Simulation summary

Q: What does rev-vdW-DF2 give for rock-salt yttrium arsenide?
A: The calculated band gap is 0.00 eV.